{"formula": "BiSb3TeS5", "sg": "Pm, #6", "xc": "DFT (PBEsol)", "mean S NN distance [Å]": 2.602, "mean Te NN distance [Å]": 2.873}
{"formula": "W2Sn2TeS7", "sg": "P1, #1", "xc": "rVV10", "mean S NN distance [Å]": 2.422}
{"formula": "LiH3S2", "sg": "C2/m, #12", "xc": "HSE06+D3", "mean S NN distance [Å]": 1.354}
{"formula": "Li4Si2SeS5", "sg": "Cm", "xc": "DFT (PBEsol)", "mean S NN distance [Å]": 2.104, "mean Se NN distance [Å]": 2.323}
{"formula": "Tl4C2SeS5", "sg": "C2, #5", "xc": "r2SCAN meta-GGA", "mean S NN distance [Å]": 1.709, "mean Se NN distance [Å]": 1.897}
{"formula": "Rb2CaZn2S4", "sg": "C2/m", "xc": "HSE06 hybrid DFT", "mean S NN distance [Å]": 2.354}
{"formula": "TaSn3TeS5Se2", "sg": "Pm, #6", "xc": "r2SCAN+rVV10", "mean S NN distance [Å]": 2.524, "mean Te NN distance [Å]": 2.849}
{"formula": "Al2Si2S3O3", "sg": "P1, #1", "xc": "HSE06 hybrid DFT", "mean S NN distance [Å]": 2.147}
{"formula": "Mo4CoGaSe5S3", "sg": "Cm, #8", "xc": "r2SCAN meta-GGA", "mean S NN distance [Å]": 2.266, "mean Se NN distance [Å]": 2.306}
{"formula": "titanium trisulfide (TiS3)", "sg": "P21/m, #11", "xc": "HSE06+D3", "mean S NN distance [Å]": 2.155}
{"formula": "Cs2CdGeS3O", "sg": "P1", "xc": "HSE06 hybrid DFT", "mean S NN distance [Å]": 2.233}
{"formula": "TaSn3Te5SSe2", "sg": "Pm, #6", "xc": "r2SCAN+rVV10", "mean S NN distance [Å]": 2.431, "mean Te NN distance [Å]": 2.875}
{"formula": "Sn4Ge4Se7S5", "sg": "P1", "xc": "r2SCAN+rVV10", "mean S NN distance [Å]": 2.228}
{"formula": "In2Ga2TeS5", "sg": "Cm, #8", "xc": "r2SCAN+D3(BJ)", "mean S NN distance [Å]": 2.289, "mean Te NN distance [Å]": 2.575}
{"formula": "Hf2Te3SCl4", "sg": "Cm, #8", "xc": "r2SCAN+D3(BJ)", "mean S NN distance [Å]": 2.410, "mean Te NN distance [Å]": 2.606}
{"formula": "Ba2SiS5", "sg": "Cm, #8", "xc": "DFT (PBEsol)", "mean S NN distance [Å]": 2.101}
{"formula": "ordered TiSe2.5S0.5", "sg": "Pm, #6", "xc": "HSE06+D3", "mean S NN distance [Å]": 2.175, "mean Se NN distance [Å]": 2.386}
{"formula": "Sn4Ge4Se3STe4", "sg": "Cm, #8", "xc": "r2SCAN+rVV10", "mean S NN distance [Å]": 2.491, "mean Se NN distance [Å]": 2.572}
{"formula": "Nb2Sn2Te5SSe2", "sg": "Cm, #8", "xc": "r2SCAN+D3(BJ)", "mean S NN distance [Å]": 2.356, "mean Te NN distance [Å]": 2.802}
{"formula": "NbSnTeS2Se", "sg": "Cm, #8", "xc": "r2SCAN+D3(BJ)", "mean S NN distance [Å]": 2.424, "mean Te NN distance [Å]": 2.813}
{"formula": "Cs4IrS2O2", "sg": "P-1, #2", "xc": "DFT (PBEsol)", "mean S NN distance [Å]": 2.420}
{"formula": "Pb2Sn6Se7S", "sg": "Cm", "xc": "r2SCAN+rVV10", "mean S NN distance [Å]": 2.614, "mean Se NN distance [Å]": 2.737}
{"formula": "BeCd4SeS4", "sg": "P1", "xc": "r2SCAN meta-GGA", "mean S NN distance [Å]": 2.229}
{"formula": "alpha-LaS2", "sg": "P21/c", "xc": "HSE06 hybrid DFT", "mean S NN distance [Å]": 2.488}